Calculated properties

Compound & Case & Method & Remark & Result \\
\hline
α-cristobalite SiO2(101) surface with a single-silanol density of 4.9 nm⁻² & reaction O-Mo(NMe2)3* → O-MoH(NMe2)2* + MeN=CH2 (β-hydride elimination; following O-H* + Mo(NMe2)4 → O-Mo(NMe2)3* + HNMe2; the grafted Mo is bonded to one O of the surface), 1.63 nm² surface cell & transition-state theory on HSE06-D3(BJ)//r2SCAN+rVV10 & not checked against measurements; the products lie above the transition state & log10 of k in 1/s for the activated step at a temperature of 100 °C -1.2; log10 of k in 1/s for the activated step at a temperature of 200 °C 1.7; log10 of k in 1/s for the activated step at a temperature of 300 °C 3.6; log10 of k in 1/s for the activated step at a temperature of 400 °C 5.0 \\
otherwise hydrogen-terminated Si(001) 2x1 surface & reaction Si3H8(g) → SiH(SiH3)2* + H* (dissociative adsorption; SiH(SiH3)2 goes to the Ge atom and H to the Si atom) at the two atoms of one dimer (bare Si and bare Ge), 2.36 nm² surface cell & transition-state theory on rev-vdW-DF2//r2SCAN+rVV10 & r2SCAN+rVV10 missed its lab check on barriers & base-10 logarithm of the rate constant (s⁻¹) at 800 °C, with the adsorbed state as the initial state 10.9; base-10 logarithm of the rate constant (s⁻¹) at 1000 °C, with the adsorbed state as the initial state 11.1 \\
β-Si3N4(0001) terminated with 6.0 NH2 and 6.0 NH groups per nm² & reaction N-SiH2(NEt2)* + NH3 → N-SiH2(NH2)* + HNEt2 (co-reactant's ligand exchange; following N-H* + SiH2(NEt2)2 → N-SiH2(NEt2)* + HNEt2; the grafted Si is bonded to one NH of the surface), 1.50 nm² surface cell & transition-state theory on HSE06-D3(BJ)//r2SCAN+rVV10 & r2SCAN+rVV10 missed its lab check on barriers & base-10 logarithm of the rate constant (s⁻¹) at 300 °C, with the adsorbed state as the initial state 0.1; base-10 logarithm of the rate constant (s⁻¹) at 400 °C, with the adsorbed state as the initial state 1.9 \\
otherwise H-covered Si(110) & reaction SiCl4(g) → SiCl3* + Cl* (dissociative adsorption) at two bonded surface atoms (bare Si and bare Si), 1.25 nm² cell & transition-state theory on HSE06-D3(BJ)//r2SCAN+rVV10 with a CCSD(T) cluster correction & r2SCAN+rVV10 missed its lab check on barriers & base-10 logarithm of the rate constant (s⁻¹) at 800 °C, with the adsorbed state as the initial state 9.5; base-10 logarithm of the rate constant (s⁻¹) at 1000 °C, with the adsorbed state as the initial state 9.9 \\
Rh(111) bearing 1.0 terrace F per nm² & etch step *Rh + *F → RhF(g) (the Rh is an adatom, and takes F from the terrace), 0.99 nm² surface cell & transition-state theory on r2SCAN+rVV10 & not checked against measurements; r2SCAN+rVV10's magnetism here may be an artefact; the products lie above the transition state; the saddle may be that of another motion & log10 of the rate constant of the barrier-crossing step at 25 °C, with k in s⁻¹ 10.1; log10 of the rate constant of the barrier-crossing step at 250 °C, with k in s⁻¹ 11.3; log10 of the rate constant of the barrier-crossing step at 600 °C, with k in s⁻¹ 11.9 \\
otherwise H-covered In0.25Ga0.75N(0001) & reaction NH2* + H* → NH3(g) (recombinative desorption) at two neighbouring top atoms (Ga-NH2 and Ga-H), H on three top atoms in four, 1.11 nm² cell & transition-state theory on rev-vdW-DF2//r2SCAN+rVV10 & r2SCAN+rVV10 missed its lab check on barriers; one random arrangement of the alloy; the products lie above the transition state & log10 of k in 1/s for the activated step at a temperature of 700 °C 7.1; log10 of k in 1/s for the activated step at a temperature of 900 °C 8.2; log10 of k in 1/s for the activated step at a temperature of 1100 °C 8.9 \\
H/4H-SiC(0001) at a coverage of one H on every surface Si site & etch step (*C)2SiF2 + HF(g) + H2O(g) → (*C)SiF3 + *CH + H2O(g) (HF breaking the Si-C back bond, with H2O as the proton's relay; once the site has reacted with 1 HF), 0.98 nm² surface cell & transition-state theory on HSE06-D3(BJ)//r2SCAN+rVV10 & r2SCAN+rVV10 missed its lab check on barriers; on the hexagonally stacked one of this polytype's two terraces & log10 of the forward rate constant (s⁻¹) at 25 °C, starting from the adsorbed reactant -31.9; log10 of the forward rate constant (s⁻¹) at 250 °C, starting from the adsorbed reactant -13.9; log10 of the forward rate constant (s⁻¹) at 600 °C, starting from the adsorbed reactant -4.5 \\
bare p(2×2) reconstruction of Ge(100), dimers buckled & reaction Hf(NMe2)3* → Hf(NMe2)2* + NMe2* (further dissociation; following Hf(NMe2)4 → Hf(NMe2)3* + NMe2*; the grafted Hf is bonded to three Ge of the surface), 1.28 nm² surface cell & transition-state theory on rev-vdW-DF2//r2SCAN+rVV10 & not checked against measurements & decadic logarithm of the kinetic constant in 1/s for an intermediate crossing the barrier at 100 °C -17.5; decadic logarithm of the kinetic constant in 1/s for an intermediate crossing the barrier at 200 °C -11.3; decadic logarithm of the kinetic constant in 1/s for an intermediate crossing the barrier at 300 °C -7.3; decadic logarithm of the kinetic constant in 1/s for an intermediate crossing the barrier at 400 °C -4.5 \\
clean Ge(001)-2×1 & reaction PH3(g) → PH2* + H* (dissociative adsorption; PH2 goes to the Ge atom and H to the P atom) at the two atoms of one dimer (bare Ge and bare P), 2.56 nm² cell & transition-state theory on HSE06-D3(BJ)//r2SCAN+rVV10 & r2SCAN+rVV10 missed its lab check on barriers; its electronic state is in doubt; the adsorbed state is at another site & base-10 logarithm of the rate constant (s⁻¹) at 300 °C, with the adsorbed state as the initial state 3.3; base-10 logarithm of the rate constant (s⁻¹) at 400 °C, with the adsorbed state as the initial state 4.7; base-10 logarithm of the rate constant (s⁻¹) at 500 °C, with the adsorbed state as the initial state 5.7 \\
β-ZrF4 (100) surface & ligand transfer F* + Si(CH3)4 → CH3* + SiF(CH3)3, which hands CH3 to a top Zr atom (originally bonded to 6 F), 1.54 nm² surface cell & transition-state theory on HSE06-D3(BJ)//r2SCAN+rVV10 & r2SCAN+rVV10 missed its lab check on barriers; a lower path may exist & base-10 logarithm of the forward rate constant in s⁻¹ at 150 °C, with the adsorbed state as the initial state -7.0; base-10 logarithm of the forward rate constant in s⁻¹ at 250 °C, with the adsorbed state as the initial state -3.5; base-10 logarithm of the forward rate constant in s⁻¹ at 350 °C, with the adsorbed state as the initial state -1.1 \\
monoclinic HfO2(-111) with hydroxyl coverages of 2.3 OH/nm² (terminal) and 2.3 OH/nm² (bridging) & reaction O-H* + O-Hf(NEtMe)3* → (O)2Hf(NEtMe)2* + HNEtMe (later ligand exchange; following O-H* + Hf(NEtMe)4 → O-Hf(NEtMe)3* + HNEtMe; the grafted Hf is bonded to two O of the surface), 1.31 nm² surface cell & transition-state theory on r2SCAN+rVV10 & this method missed its lab check on barriers; a higher saddle may lie on the way; the products lie above the transition state & log10 of k in 1/s for the activated step at a temperature of 100 °C -0.7; log10 of k in 1/s for the activated step at a temperature of 200 °C 2.3; log10 of k in 1/s for the activated step at a temperature of 300 °C 4.3; log10 of k in 1/s for the activated step at a temperature of 400 °C 5.7 \\
Mo(110) bearing 0.9 terrace I per nm² & etch step *MoI2 + *I → MoI3(g) (the Mo is an adatom, and takes I from the terrace), 1.12 nm² surface cell & transition-state theory on r2SCAN+rVV10 & not checked against measurements; the products lie above the transition state & log10 of the rate constant of the barrier-crossing step at 25 °C, with k in s⁻¹ 6.2; log10 of the rate constant of the barrier-crossing step at 250 °C, with k in s⁻¹ 8.8; log10 of the rate constant of the barrier-crossing step at 600 °C, with k in s⁻¹ 10.2 \\
clean GaN(0001) with N adatoms & reaction 2 N (adatoms) → N2(g) (desorption of a group V dimer) at two adatoms in neighbouring hollows (bare N and bare N), not counting the cost of moving one adatom there from the 2×2 pattern, 1.05 nm² cell & transition-state theory on r2SCAN+rVV10 & not checked against measurements; a spin crossing wasn't calculated; its electronic state is in doubt & log10 of k in 1/s for the activated step at a temperature of 700 °C 0.3; log10 of k in 1/s for the activated step at a temperature of 900 °C 2.6; log10 of k in 1/s for the activated step at a temperature of 1100 °C 4.2 \\